Within HISS, orthorhombic Ba2Sr3Ca intermetallic (space group Amm2, no. 38) is found to have an average volume per atom of 59.6 Å³/atom.
monoclinic Mg1 S1 Se2 Zn2 (space group Cm, no. 8) was studied in r2SCAN50, where its calculated largest spacing between adjacent energy levels near the Fermi level equals 5.514 eV and its calculated energy gap between occupied and unoccupied states equals 5.514 eV.
Within HISS, the orthorhombic Ag2 As1 S4 Tl1 (010) surface (space group I222, no. 23) (13.6 Å film) (remark: doubtful: the cells may differ in a second way, such as a distortion that only some of them made, so their differences needn't come from the stated change) is found to have an electron affinity χ of 3.83 eV.
The (010) face of triclinic InAlSe2 (indium aluminum selenide) (space group P-1, no. 2) (15.1 Å film) was studied in TM (remark: doubtful: it includes the strain energy of another functional's geometry), where its γ_surf equals 0.23 J/m2.
Within r2SCAN+rVV10, a neutral As_{Cl} center (site 3 of 3) in monoclinic As1 Cl3 Zn3 (space group Pm, no. 6) (28-atom cell) (remark: doubtful: the moment doesn't fit the electron count, so bands are partly filled on this k-mesh) is found to have a total spin moment per cell of 1.778 μB and a largest local magnetic moment (spin contribution) of 0.505 μB.
Te substituting for Se (4-fold site) in La2Se3 (space group P21/m) (1 in 24) was studied in LDA, where its calculated largest spacing between adjacent energy levels near the Fermi level equals 0.640 eV and its calculated energy gap between occupied and unoccupied states equals 0.640 eV. As measured, undoped La2Se3 (I-43d) has a band gap of 2.3 eV.
Within r2SCAN, the (110) surface of Sc2GaTe (space group Cmcm) (8.0 Å film) is found to have a ⟨dNN⟩ of 2.777 angstrom, a slab thickness between the outermost nuclei of 7.096 angstrom and a shortest interatomic contact of 2.662 angstrom.
The (001) face of monoclinic Y2Al3Si2 (yttrium aluminum silicide) (space group C2/m, no. 12) (19.3 Å film) was studied in mBEEF, where its WF equals 3.85 eV.